DFT results

Hg2Zn3S2Se3 (space group R3m) | WC | calculated bandgap energy 0.0 eV